Q: What does r2SCAN meta-GGA give for LaNiIrAl<sub>5</sub> in Imm2?
A: The bare Drude plasma energy is 4.51 eV, the minimum principal-axis bare plasma energy ħω_p,min is 3.78 eV, the lowest plasmon frequency is 15.19 eV, the −ε′/ε″ (633 nm) is 0.06, the total solar absorptance of an opaque surface is 41 % and the light transmittance τ<sub>v</sub> of a 10 nm layer is 25 %.

Task: estimate the r2SCAN meta-GGA result for MgRuAl11 in C2/m.
Answer: bare Drude plasma energy 5.36 eV, minimum principal-axis bare plasma energy ħω_p,min 4.50 eV, lowest plasmon frequency 16.36 eV, −ε′/ε″ (633 nm) 0.51, total solar absorptance of an opaque surface 25 % and light transmittance τ<sub>v</sub> of a 10 nm layer 11 %

Q: What does r2SCAN meta-GGA give for NbW<sub>4</sub>Cr in P4/mmm?
A: The bare Drude plasma energy is 6.65 eV, the minimum principal-axis bare plasma energy ħω_p,min is 6.16 eV, the total solar absorptance of an opaque surface is 36 %, the light transmittance τ<sub>v</sub> of a 10 nm layer is 16 %, the hyperbolic bandwidth is 0.00 eV and the interband ε<sub>2</sub> averaged over 800–2500 nm is 35.

Q: What does r2SCAN meta-GGA give for TaRuZn in Cmcm?
A: The bare Drude plasma energy is 5.04 eV, the minimum principal-axis bare plasma energy ħω_p,min is 3.31 eV, the lowest plasmon frequency is 16.68 eV, the total solar absorptance of an opaque surface is 46 %, the light transmittance τ<sub>v</sub> of a 10 nm layer is 23 % and the hyperbolic bandwidth is 0.00 eV.

Task: estimate the r2SCAN meta-GGA result for YPd<sub>2</sub>Zn in Pmmn.
Answer: bare Drude plasma energy 5.18 eV, minimum principal-axis bare plasma energy ħω_p,min 4.19 eV, lowest plasmon frequency 12.22 eV, −ε′/ε″ (633 nm) 0.43, total solar absorptance of an opaque surface 37 % and light transmittance τ<sub>v</sub> of a 10 nm layer 37 %

Task: estimate the r2SCAN meta-GGA result for Y<sub>2</sub>AuGa<sub>3</sub> in P3m1.
Answer: bare Drude plasma energy 2.36 eV, minimum principal-axis bare plasma energy ħω_p,min 1.44 eV, lowest plasmon frequency 13.50 eV, total solar absorptance of an opaque surface 45 %, light transmittance τ<sub>v</sub> of a 10 nm layer 15 % and hyperbolic bandwidth 0.02 eV

Q: What does r2SCAN meta-GGA give for HfZr<sub>2</sub> in Pnma?
A: The bare Drude plasma energy is 3.81 eV, the minimum principal-axis bare plasma energy ħω_p,min is 3.53 eV, the lowest plasmon frequency is 9.61 eV, the −ε′/ε″ (633 nm) is 0.02, the total solar absorptance of an opaque surface is 39 % and the light transmittance τ<sub>v</sub> of a 10 nm layer is 16 %.

Q: What does r2SCAN meta-GGA give for SrCaZnAl in F-43m?
A: The bare Drude plasma energy is 4.94 eV, the lowest plasmon frequency is 11.13 eV, the −ε′/ε″ (633 nm) is 0.09, the total solar absorptance of an opaque surface is 36 %, the light transmittance τ<sub>v</sub> of a 10 nm layer is 27 % and the interband ε<sub>2</sub> averaged over 800–2500 nm is 17.

Q: What does r2SCAN meta-GGA give for V<sub>2</sub>ZnAl in P4/mmm?
A: The bare Drude plasma energy is 3.55 eV, the minimum principal-axis bare plasma energy ħω_p,min is 3.26 eV, the lowest plasmon frequency is 16.95 eV, the total solar absorptance of an opaque surface is 48 %, the light transmittance τ<sub>v</sub> of a 10 nm layer is 17 % and the hyperbolic bandwidth is 0.00 eV.

Q: What does r2SCAN meta-GGA give for LaZn<sub>3</sub>Al in Cmme?
A: The bare Drude plasma energy is 4.71 eV, the minimum principal-axis bare plasma energy ħω_p,min is 4.43 eV, the lowest plasmon frequency is 12.93 eV, the total solar absorptance of an opaque surface is 40 %, the light transmittance τ<sub>v</sub> of a 10 nm layer is 23 % and the hyperbolic bandwidth is 0.00 eV.

Q: What does r2SCAN meta-GGA give for Y<sub>6</sub>P<sub>5</sub>Br in C2/m?
A: The bare Drude plasma energy is 3.91 eV, the minimum principal-axis bare plasma energy ħω_p,min is 3.80 eV, the lowest plasmon frequency is 1.39 eV, the transparency window width above the plasmon energy is 0.00 eV, the total solar absorptance of an opaque surface is 62 % and the light transmittance τ<sub>v</sub> of a 10 nm layer is 57 %.

Task: estimate the r2SCAN meta-GGA result for Cu<sub>5</sub>Au<sub>6</sub>Al in P2/m.
Answer: bare Drude plasma energy 7.58 eV, minimum principal-axis bare plasma energy ħω_p,min 7.51 eV, −ε′/ε″ (633 nm) 1.7, total solar absorptance of an opaque surface 22 %, light transmittance τ<sub>v</sub> of a 10 nm layer 42 % and hyperbolic bandwidth 0.00 eV

Q: What does r2SCAN meta-GGA give for Ca2Pd2P in Immm?
A: The bare Drude plasma energy is 3.69 eV, the minimum principal-axis bare plasma energy ħω_p,min is 0.34 eV, the lowest plasmon frequency is 11.27 eV, the interband transition threshold is 0.40 eV, the total solar absorptance of an opaque surface is 51 % and the light transmittance τ<sub>v</sub> of a 10 nm layer is 27 %.

Task: estimate the r2SCAN meta-GGA result for Mg2Rh2Ga in P4/mbm.
Answer: bare Drude plasma energy 4.33 eV, minimum principal-axis bare plasma energy ħω_p,min 2.85 eV, lowest plasmon frequency 13.72 eV, interband transition threshold 0.31 eV, total solar absorptance of an opaque surface 46 % and light transmittance τ<sub>v</sub> of a 10 nm layer 30 %

Task: estimate the r2SCAN meta-GGA result for BaCaMgZn in F-43m.
Answer: bare Drude plasma energy 3.32 eV, lowest plasmon frequency 8.75 eV, −ε′/ε″ (633 nm) 0.53, total solar absorptance of an opaque surface 38 %, light transmittance τ<sub>v</sub> of a 10 nm layer 38 % and interband ε<sub>2</sub> averaged over 800–2500 nm 26

Task: estimate the r2SCAN+rVV10 result for La4IrPSe2 in P2/m.
Answer: bare Drude plasma energy 2.23 eV, minimum principal-axis bare plasma energy ħω_p,min 1.84 eV, lowest plasmon frequency 11.70 eV, total solar absorptance of an opaque surface 67 %, light transmittance τ<sub>v</sub> of a 10 nm layer 50 % and hyperbolic bandwidth 0.11 eV

Task: estimate the r2SCAN meta-GGA result for YAg<sub>2</sub>Al<sub>2</sub> in I4/mmm.
Answer: bare Drude plasma energy 5.96 eV, minimum principal-axis bare plasma energy ħω_p,min 5.54 eV, lowest plasmon frequency 12.32 eV, −ε′/ε″ (633 nm) 0.94, total solar absorptance of an opaque surface 34 % and light transmittance τ<sub>v</sub> of a 10 nm layer 48 %

Task: estimate the r2SCAN meta-GGA result for Sc<sub>4</sub>As<sub>2</sub>TeSe in P2/m.
Answer: bare Drude plasma energy 3.82 eV, minimum principal-axis bare plasma energy ħω_p,min 3.05 eV, lowest plasmon frequency 17.44 eV, total solar absorptance of an opaque surface 61 %, light transmittance τ<sub>v</sub> of a 10 nm layer 49 % and hyperbolic bandwidth 0.20 eV

Task: estimate the r2SCAN meta-GGA result for Sr<sub>2</sub>RhO<sub>4</sub> in I4/mmm.
Answer: bare Drude plasma energy 2.77 eV, minimum principal-axis bare plasma energy ħω_p,min 0.16 eV, lowest plasmon frequency 1.30 eV, transparency window width above the plasmon energy 0.16 eV, total solar absorptance of an opaque surface 71 % and light transmittance τ<sub>v</sub> of a 10 nm layer 72 %

Task: estimate the r2SCAN meta-GGA result for LaNi5B2 in Immm.
Answer: bare Drude plasma energy 3.95 eV, minimum principal-axis bare plasma energy ħω_p,min 3.25 eV, lowest plasmon frequency 15.35 eV, −ε′/ε″ (633 nm) 0.25, total solar absorptance of an opaque surface 38 % and light transmittance τ<sub>v</sub> of a 10 nm layer 20 %

Q: What does r2SCAN meta-GGA give for SrCuZn in C2/m?
A: The bare Drude plasma energy is 4.29 eV, the minimum principal-axis bare plasma energy ħω_p,min is 2.82 eV, the lowest plasmon frequency is 10.41 eV, the −ε′/ε″ (633 nm) is 0.82, the total solar absorptance of an opaque surface is 32 % and the light transmittance τ<sub>v</sub> of a 10 nm layer is 41 %.

Task: estimate the r2SCAN meta-GGA result for SrMg<sub>5</sub>Ag<sub>2</sub> in Immm.
Answer: bare Drude plasma energy 5.88 eV, minimum principal-axis bare plasma energy ħω_p,min 5.63 eV, lowest plasmon frequency 9.44 eV, −ε′/ε″ (633 nm) 1.5, total solar absorptance of an opaque surface 19 % and light transmittance τ<sub>v</sub> of a 10 nm layer 35 %

Task: estimate the r2SCAN meta-GGA result for Y3Ni2Pd in P4/mmm.
Answer: bare Drude plasma energy 5.82 eV, lowest plasmon frequency 10.51 eV, −ε′/ε″ (633 nm) 0.31, total solar absorptance of an opaque surface 41 %, light transmittance τ<sub>v</sub> of a 10 nm layer 41 % and hyperbolic bandwidth 0.00 eV

Q: What does r2SCAN meta-GGA give for Sc<sub>2</sub>Ru<sub>5</sub>InSi<sub>2</sub> in P4/mbm?
A: The bare Drude plasma energy is 3.30 eV, the minimum principal-axis bare plasma energy ħω_p,min is 2.17 eV, the lowest plasmon frequency is 7.99 eV, the total solar absorptance of an opaque surface is 50 %, the light transmittance τ<sub>v</sub> of a 10 nm layer is 24 % and the hyperbolic bandwidth is 0.00 eV.